Formula & Space group & Case & Method & Remark & Result \\
\hline
Au$_{5}$Ag$_{6}$In$_{3}$ & P3m1 & - & PBE+D3(BJ) & doubtful: it includes the strain energy of another functional's geometry & formation energy 0.01 eV per atom \\
VNbCN & P4/mmm & -1.2% biaxial strain in the (001) plane & PBEsol & - & cell length a 2.970 Å; c-axis length 4.344 Å; calculated density 7.360 g/cm^3; nearest-neighbor distance averaged over all atoms 2.100 Å; distance from vanadium to the closest atom in its first coordination shell 2.100 Å; longest V bond length in the first coordination shell 2.172 Å \\
Co$_{2}$Rh & I4/mcm & - & PBEsol & - & formation energy 0.45 eV per atom \\
TiSiO$_{4}$ & Cmmm & in the HfSiO$_{4}$ lattice & PBE & - & Hill-averaged shear modulus G$_{H}$ 108.7 GPa; Hill Young's modulus E$_{H}$ 260.0 GPa; polycrystalline Poisson's ratio ν (Hill average) 0.196; polycrystalline longitudinal sound velocity 8.765 km s⁻¹; polycrystalline transverse sound velocity 5.391 km s⁻¹ \\
Mg$_{3}$CdSnSiO$_{8}$ & R3m & - & PBEsol & - & incompressibility 153 GPa \\
Zr$_{4}$CN$_{3}$ & R$\bar{3}$m & - & PBEsol & - & formation energy -1.73 eV per atom \\
IrNiGe$_{2}$ & Pmn2$_{1}$ & under biaxial strain of -2% in the (001) plane & PET-OMat-S (machine-learned potential) & - & ΔE vs. the undeformed cell 8.697 meV atom⁻¹; mean in-plane normal stress in the tension-positive convention -4.500 GPa \\
InGaAl2P4 & P-42m & -3.6% uniaxial strain along [001] & GFN1-xTB (tight binding) & - & volume 22.4 Å³/atom \\
ordered Si$_{0.5}$Ge$_{0.5}$ & Cm & - & MACE-MPA-0 (machine-learned potential) & - & min. optical phonon freq. at Γ (imag. as negative) 100.3 cm-1 \\
HfVS$_{2}$Se$_{2}$ & - & 2D slab & PBEsol & - & formation energy -1.06 eV per atom \\
BaSrTi$_{2}$O$_{6}$ & P4mm & under biaxial strain of -0.8% in the (001) plane & PBE & - & ΔE vs. the undeformed cell 1.338 meV atom⁻¹; mean in-plane normal stress in the tension-positive convention -2.026 GPa \\
W$_{2}$MoO$_{9}$ & P$\bar{3}$m1 & under biaxial strain of +3% in the (0001) plane & HSE06@PBE & - & calculated minimum direct energy gap 2.041 eV \\
Sr2TiSnO6 & P4/mmm & - & r2SCAN+rVV10 & doubtful: it includes the strain energy of another functional's geometry & formation energy -3.06 eV per atom \\
B2 AlRu & Pm-3m & -2% uniaxial strain along [111] & PBE & - & density of states N(E) averaged over approximately E$_{F}$ ± 0.2 eV 0.762 states/eV per atom; average band velocity magnitude at E$_{F}$ 5.718 10⁵ m/s \\
TiWAl$_{2}$Co$_{2}$ & P$\bar{4}$m2 & - & EAM (force field) & - & volume 14.6 Å³/atom \\
La$_{3}$TiAl$_{2}$O$_{9}$ & P4/mmm & - & vdW-DF-C09 & - & volume 11.3 Å³/atom \\
Hf$_{2}$Ta$_{5}$C$_{7}$ & I4/mmm & - & PBE & - & density of states N(E) averaged over approximately E$_{F}$ ± 0.4 eV 0.290 states/eV per atom \\
AlBN2 & - & sheet & PBEsol & - & mean in-plane stiffness (2D Young's modulus) 147.3 N/m \\
Zn6S2Se3Te & P3m1 & - & MACE-MPA-0 (machine-learned potential) & - & min. optical phonon freq. at Γ (imag. as negative) 28.64 cm-1 \\
Na$_{6}$SiWO$_{8}$ & P2 & under biaxial strain of -0.5% in the (100) plane & r2SCAN & - & calculated minimum direct energy gap 3.434 eV \\
ordered Cd$_{0.5}$Zn$_{0.5}$S & P3m1 & under biaxial strain of +0.5% in the (0001) plane & mBJ & - & effective mass of electrons 0.27 mₑ \\
NbVSi$_{2}$ & Cmmm & - & PBEsol & - & total density of states (TDOS) at E$_{F}$ 0.655 states/eV per atom; average band velocity magnitude at E$_{F}$ 4.921 10⁵ m/s \\
FeTaSe$_{4}$ & Cmmm & - & vdW-DF & not the ground state; doubtful: it includes the strain energy of another functional's geometry & formation energy -0.28 eV per atom \\
ordered W$_{0.5}$Mo$_{0.5}$N & P3m1 & - & PET-MAD-S 1.6 (machine-learned potential) & - & volume 10.1 Å³/atom \\